DFT results

r²SCAN+rVV10 run on C16H12Cl2N4Zn (P-1) finished: ΔHf = -0.10 eV/atom